Simulation summary

Calculations on the (110) surface of Sc3Ru2Al [P4/mmm] (4.6 Å film) with DFT-r2SCAN (remark: doubtful) yield a density of states within about 0.2 eV of the Fermi level of 0.541 states/eV per atom.
Calculations on the (100) surface of Au3Al2 [Pnma] (11.9 Å film) with DFT-r2SCAN yield a density of states within about 0.2 eV of the Fermi level of 0.325 states/eV per atom.
Calculations on PtTmP [#187] with DFT (LDA) yield a density of states within about 0.2 eV of the Fermi level of 5.546 states/eV per atom, a mean Fermi velocity of 0.500 10⁵ m/s, a spin polarisation near the Fermi level of -92.05 % and a largest spin moment on one atom of 1.361 μB.
Calculations on the (110) facet of Fe<sub>3</sub>Mn [#123] (thickness t = 7.8 Å) with DFT-PBEsol yield a density of states within about 0.2 eV of the Fermi level of 1.189 states/eV per atom, a spin polarisation near the Fermi level of 16.28 % and a largest spin moment on one atom of 2.464 μB.
With DFT-HSE06, we obtain for Ag<sub>3</sub>Te [#139] a density of states within about 0.2 eV of the Fermi level of 0.110 states/eV per atom.
Calculations on a nanosheet of SnNbS<sub>4</sub> [#12] (2 ML) with rev-vdW-DF2 yield a density of states within about 0.2 eV of the Fermi level of 0.443 states/eV per atom.
Calculations on the (311) surface of L12 FePd3 [Pm-3m] (5.8 Å film) with DFT-PBEsol yield a density of states within about 0.2 eV of the Fermi level of 0.956 states/eV per atom and a largest spin moment on one atom of 3.369 μB.
Calculations on the (110) facet of Sc<sub>8</sub>Y [#139] (thickness t = 6.9 Å) with DFT-r2SCAN yield a density of states within about 0.2 eV of the Fermi level of 2.413 states/eV per atom.
With DFT-PBEsol, we obtain for the (11-20) surface of Ca4S3 [R-3m] (9.9 Å film) a density of states within about 0.2 eV of the Fermi level of 0.415 states/eV per atom.
With DFT-HSE06, we obtain for the (100) facet of MnSrSi [#129] (thickness t = 3.9 Å) a density of states within about 0.2 eV of the Fermi level of 0.331 states/eV per atom, a spin polarisation near the Fermi level of -7.32 % and a largest spin moment on one atom of 3.922 μB.
Calculations on AuPt<sub>2</sub> [#164] with DFT-r2SCAN yield a density of states within about 0.2 eV of the Fermi level of 1.112 states/eV per atom and a mean Fermi velocity of 4.370 10⁵ m/s.
With r2SCAN+D4, we obtain for AgCu [P4/mmm] a density of states within about 0.2 eV of the Fermi level of 0.270 states/eV per atom.
Calculations on Al<sub>2</sub>IrSc [#63] with r2SCAN-L yield a density of states within about 0.2 eV of the Fermi level of 0.564 states/eV per atom.
Calculations on the (010) facet of In<sub>2</sub>Ca<sub>2</sub>SrGe [#63] (thickness t = 17.5 Å) with HISS yield a density of states within about 0.2 eV of the Fermi level of 0.293 states/eV per atom.
With HSE12s, we obtain for the (001) facet of ZrSc<sub>2</sub>N<sub>3</sub> [#71] (thickness t = 9.5 Å) a density of states within about 0.2 eV of the Fermi level of 0.309 states/eV per atom.
With DFT-PBEsol, we obtain for the (010) facet of WVTaSi<sub>6</sub> [#42] (thickness t = 7.9 Å) a density of states within about 0.2 eV of the Fermi level of 0.630 states/eV per atom.
With DFT-r2SCAN, we obtain for the (100) facet of PtLaMg [#129] (thickness t = 6.3 Å) a density of states within about 0.2 eV of the Fermi level of 0.955 states/eV per atom.
With HSE12, we obtain for the (001) facet of PtRh<sub>2</sub> [#139] (thickness t = 11.5 Å) a density of states within about 0.2 eV of the Fermi level of 0.958 states/eV per atom.
With DFT-PBEsol, we obtain for the (100) facet of ScGeTe [#129] (thickness t = 17.2 Å) a density of states within about 0.2 eV of the Fermi level of 0.513 states/eV per atom.
With DFT-r2SCAN, we obtain for the (100) surface of Zn2InAl2 [I4/mmm] (5.9 Å film) a density of states within about 0.2 eV of the Fermi level of 0.444 states/eV per atom.
With DFT-HSE06, we obtain for the (11-20) facet of GaTi<sub>4</sub>C<sub>2</sub>Se [#187] (thickness t = 4.7 Å) a density of states within about 0.2 eV of the Fermi level of 0.432 states/eV per atom.
With DFT (LDA), we obtain for the (11-20) facet of Ga<sub>2</sub>Mo<sub>3</sub>TiC<sub>2</sub> [#156] (thickness t = 6.1 Å) a density of states within about 0.2 eV of the Fermi level of 0.819 states/eV per atom.
Calculations on the (100) facet of chromium diarsenide [#12] (thickness t = 11.5 Å) with DFT-r2SCAN yield a density of states within about 0.2 eV of the Fermi level of 0.527 states/eV per atom, a spin polarisation near the Fermi level of 10.52 % and a largest spin moment on one atom of 2.605 μB.
With DFT-r2SCAN, we obtain for Sc4Ru3Co [I4/mmm] a density of states within about 0.2 eV of the Fermi level of 0.690 states/eV per atom.